[TASK] vacant O site near the interface of SiO2 on Si3N4, 5.1 Å from interface 1 in a-SiO2, coordinated by 2 Si (remark: one site in one model; a metastable level in HSE06; includes a wider rearrangement of the stack; the same calculation in HSE06 missed its lab check): ε(+1/0) − E_VBM, a-Si3N4 = 0.79 eV
[transition-state theory on HSE06-D3(BJ)//r2SCAN+rVV10] a-Ta2O5 (4.7 OH/nm²), reaction [C6H5N]H* + Ru(EtCp)2 → [C6H5N]Ru(EtCp)* + EtCpH (Ru(EtCp)2 = bis(ethylcyclopentadienyl)ruthenium) at a full inhibitor layer of aniline (bound by aniline + OH* → C6H6N* + H2O; 3.9 per nm²), lateral cell area 1.27 nm², under 10 Pa of gas (remark: not checked against measurements; a higher saddle may lie on the way; a spectator ligand has slipped on or left its metal; an unconfirmed saddle; one patch of a glass that a learned potential made; the slab has a lower form; with estimated vibrations): Ea(from adsorbed state, 250 °C) in the Arrhenius rate law = 4.09 eV, log10 k_fwd (k_fwd in s⁻¹, adsorbed reactant) at 250 °C = -27.3, log10 of the reverse rate constant in s⁻¹ at 250 °C = 7.9, lg of the reactive collision probability at the surface at 250 °C = -38.9
[r2SCAN+rVV10] β-phase Si3N4(10-10) with mixed surface termination, 4.5 NH2 plus 4.5 NH per nm², etch step (*N)2SiF2 + HF(g) + NH3(g) → (*N)SiF3 + *NH + NH3(g) (HF breaking the Si-N back bond, with NH3 as the proton's relay; once the site has reacted with 1 HF), lateral cell area of 1.32 nm² (remark: this method missed its lab check on barriers; a higher saddle may lie on the way; a lower path may exist; the saddle covers only part of the step): energy barrier from the adsorbed state = 1.02 eV, relative energy of the transition state, with the separated reactants as zero = -0.45 eV, reverse barrier from the adsorbed products = 1.09 eV
[r2SCAN-D4//ωB97X-D3(BJ)] gas-phase OH⁺ formation via e⁻ + ReO3(OH) → ReO3 + OH⁺ + 2e⁻ (remark: not checked against measurements): minimum energy thermochemically required for the reaction at 0 K = 17.71 eV
[harmonic transition-state theory on rev-vdW-DF2] reaction Mo((CH3)3CNH2)((CH3)3CN)N* → Mo((CH3)3CN)N* + (CH3)3CNH2* on Mo/N-terminated β-Mo2N(001) (remark: this method missed its lab check on barriers): 200 °C forward rate constant, log10(k/s⁻¹) = 3.0, 300 °C forward rate constant, log10(k/s⁻¹) = 4.9, 400 °C forward rate constant, log10(k/s⁻¹) = 6.3
[LC-ωPBE-D3(BJ)/SMD//B3LYP-D4] cleavage of the In–Sb bond by aqueous OH⁻ in the InCl2(H2O)-SbH2 cluster model of InSb, hydrolysis in 1 M etchant with 3 extra explicit solvent waters (remark: this method missed its lab check; the change with temperature is unreliable; the metal has fewer neighbors than in many solids, so may react far more easily than its film; the metal may hold too few waters; ωB97M-V's barriers on metals are below measured ones): log₁₀(k_TST/s⁻¹) per bond (80 °C, [etchant] = 1 M) = -5.0
[TASK on r2SCAN geometries] F-43m GaAs host with zinc incorporated at 1.56% of the gallium lattice positions (3.4×10²⁰ cm⁻³), periodically repeated neutral dopants, lattice constants fixed at the undoped r2SCAN values, no SOC (remark: the same calculation in HSE06 missed its lab check): computed change in Eg with doping (host-like valence edge to host-like conduction edge) = -0.023 eV
[HSE06 (relaxed in HSE06)] H interstitial in amorphous Ga-Zn-O (Ga:Zn = 1:5) (remark: a learned potential made the glass; not checked against measurements; some of its traps are shallow in r2SCAN, and may ionise in a larger cell): standard deviation across sites of the energy of a hydroxyl next to two trapped electrons relative to the hydride in charge state -1 = 0.26 eV
[DFT-r2SCAN] amorphous InGaZnO4 of low density (5.24 g/cm³), Zn atom (bonded to 4 O at 1.93 to 2.04 Å), defect-free, quenched sample 2 (remark: such values missed their lab check; a learned potential made the glass): ⁶⁷Zn NQCC (C_Q) = 16.8 MHz, EFG asymmetry parameter η = 0.07
[transition-state theory with Eckart tunneling on ωB97M-V//ωB97X-D3(BJ)] gas-phase reaction SiCl(CH3)3 + Si(CH3)(OSiH3)3 → Si(CH3)4 + SiCl(OSiH3)3, second reactant: a molecular model of a methyl; surface modeled: a low-k organosilicate (remark: not checked against measurements; another of the model's groups binds in the highest saddle, which may lie too low): log₁₀ of the rate coefficient in cm³ molecule⁻¹ s⁻¹ at 100 °C in the high-pressure limit = -47.4, log₁₀ of the rate coefficient in cm³ molecule⁻¹ s⁻¹ at 200 °C in the high-pressure limit = -40.8, log₁₀ of the rate coefficient in cm³ molecule⁻¹ s⁻¹ at 300 °C in the high-pressure limit = -36.4, log₁₀ of the rate coefficient in cm³ molecule⁻¹ s⁻¹ at 400 °C in the high-pressure limit = -33.4
[HSE06 on r2SCAN geometries] GaAs (gallium monoarsenide) [F-43m], Si on As's site at the Ga core of the 90° Shockley partial, Burgers vector 1/6⟨112⟩, line along ⟨110⟩, glide plane (111), core structure: glide set, with the double-period reconstruction, one defect per 16.0 Å of line (remark: not checked against measurements; includes the potential of a charged line, which depends on the cell): Fermi level above the bulk VBM at which the defect at the core changes between charge states +1 and -1 = 0.74 eV
[r2SCAN+rVV10] anatase cell of 8 TiO2 units with gadolinium replacing 1 of the titanium atoms and 1 H in the interstices, minimum-energy configuration among those examined, symmetry P1, at zero applied stress, ideal anatase axes ordered a ≤ b (remark: this method missed its lab check; the cell is polar, so this may be a frozen ferroelectric's response): frequency of the soft mode polarized along a = 274 1/cm, soft-mode frequency ωs in the b direction = 92 1/cm, ω_soft (E ∥ c) = 311 1/cm, a-axis soft-mode contribution normalized to the a-axis ionic dielectric constant = 0.23, soft-mode fraction of the ionic dielectric tensor component ε_ion,bb = 0.44, soft-mode share of the c-axis lattice permittivity = 0.10
[DFT-r2SCAN] Al3Sc (scandium trialuminide) [Pm-3m], H interstitial (H_i), another low-energy site, H with 3 Al and 1 Sc neighbors, 1.72 Å from the nearest ideal Al lattice position: net Bader charge of hydrogen = -1.13 e, hydrogen atomic volume V from Bader partitioning = 7.9 Å^3
[LAK + defect scattering theory] CoSi (cobalt monosilicide) [P213], Si-site N (NSi) (remark: not checked against measurements; only the initial slope, as a whole at.% may add far less): residual resistivity per atomic percent in the dilute limit = 901 μΩ cm per at.%
[scalar-relativistic MP2] N–Ga pair (neutral atoms, isolated), lowest state found, impact parameter b = 0, vs. Ecm (remark: not checked against measurements): closest-approach distance at 1000 eV = 0.3796 Å, closest-approach distance at 3000 eV = 0.2354 Å
[DFT (LDA)] wurtzite GaN co-doped with Zn (16.7% of cation sites) and Hf (16.7% of cation sites), (0001) epitaxial film, -2% biaxial strain, alloy modeled by one Ga32Zn8Hf8N48 SQS (remark: the same calculation in r2SCAN+rVV10 missed its lab check): high-frequency relative permittivity ε∞ perpendicular to c = 6.31, high-frequency relative permittivity ε∞ along c = 6.60
[ωB97M-V//ωB97X-D3(BJ)] gaseous GeF(NH2)2, name: diamidofluorogermanium: energy change on structural relaxation of the cation after vertical ionization = -1.56 eV, energy of the relaxed anion relative to the anion at the neutral geometry = -0.76 eV
[r2SCAN+rVV10] a 3-atom Cu cluster on Si(100)-(2×1), with one NH2 and one H on each dimer, and every NH2 on the same side of the row (remark: this method missed its lab check; reactions weren't searched for, so a lower one may exist): ΔE (surface-bond-breaking vs lowest-energy intact configuration) = -0.30 eV
[r2SCAN-D4//ωB97X-D3(BJ)] reaction SbH2(SiH3)(g) + e⁻ → SbH2(g) + SiH3⁻(g) (remark: not checked against measurements): minimum energy thermochemically required for the reaction at 0 K = 1.04 eV
[ωB97M-V//ωB97X-D3(BJ)] reaction Ni(PF3)4⁺(g) → Ni(PF3)3⁺(g) + PF3(g) (remark: not checked against measurements; the double hybrid and the other functionals disagree): D(0 K) = 0.92 eV
[scalar-relativistic ωB97M-V] Zr–Nb pair (neutral atoms, isolated), lowest state found, classical two-body scattering using the repulsive portion of V(R), COM collision energy (remark: not checked against measurements): momentum-transfer cross section at 100 eV = 4.59 Å², momentum-transfer cross section at 300 eV = 3.03 Å², momentum-transfer cross section at 1000 eV = 1.69 Å², momentum-transfer cross section at 3000 eV = 0.879 Å²
[PBEsol on rescaled r2SCAN geometries] RuAl (ruthenium monoaluminide) [Pm-3m], free-standing 0.78 nm thick (111) film, 9 atomic layers, Al-terminated on both sides, ordered N adlayer of 6.5 atoms/nm² on the top surface, T = 300 K, transport along [10-1] (remark: not checked against measurements): conductance per unit width in the ballistic limit = 4.68 G₀/nm, ballistic conductance per unit area = 0.469 ×10¹⁵ S/m², area-normalized ballistic conductance relative to bulk = 0.342, conductivity normalised by its bulk value at the same constant τ = 0.156, ballistic conductance normalized to the clean-film value in the same crystallographic direction = 0.902
[DFT-r2SCAN] amorphous 4:1:1 indium-gallium-zinc oxide, O atom (bonded to 2 In and 1 Ga; 3.56 Å from the defect) at an O vacancy holding one H (charge +1; as H on metal; the missing O was bonded to 2 In and 1 Ga; nearest metals In at 2.0 Å, In at 2.2 Å, Ga at 2.9 Å, In at 3.3 Å and In at 3.9 Å) (remark: not checked against measurements; a learned potential made the glass; includes a lasting rearrangement of the glass; without the cell's charged background, about 0.2 eV higher per unit of positive charge; with the core hole its sign may differ): ΔEB(O 1s, initial state) with respect to the pristine-film O average = -0.30 eV, O 1s BE shift (initial state only, same atom, defective minus pristine) = 0.03 eV
[r2SCAN+rVV10] epitaxial Rh strained to the in-plane lattice of W(110), 3 ML thick: work function = 4.85 eV, d_min(first layer–W_sub) = 2.62 Å, Bader charge per atom in the first layer = -0.34 e, magnitude of the topmost atomic layer's Hirshfeld magnetic moment per atom (spin only) = 1.28 μ_B, surface-layer d-band centre with respect to the Fermi level = -1.76 eV